| Crystal | Symmetry | Functional | Elastic constant (C44) [GPa] | Elastic constant (C55) [GPa] | Elastic constant (C66) [GPa] |
|---|---|---|---|---|---|
| LiB₆C | Amm2 | DFT (r2SCAN) | 160 | 278 | 114 |